Calculated properties

Q: What does PBEsol give for PbSiGe6C2 (Pmm2) (SL with (m, n) = (2, 2))?
A: The volume per atom is 18.2 Å³ per atom.

Q: What does r2SCAN give for TiGeO4 (P21) (2 + 2 superlattice)?
A: The volume per atom is 17.7 Å³ per atom.

Task: estimate the PBEsol+SOC result for CoCaSi (P4/nmm).
Answer: calculated band gap 0.00 eV

Q: What does r2SCAN give for Al2Zr6BC (Fm-3m) (SL with (m, n) = (1, 1))?
A: The calculated density is 5.448 g/cm³, the ⟨dNN⟩ is 2.460 Å, the lattice constant a is 9.130 Å, the average distance from C to its 6 nearest neighbors is 2.263 Å and the average distance from B to its 6 nearest neighbors is 2.302 Å.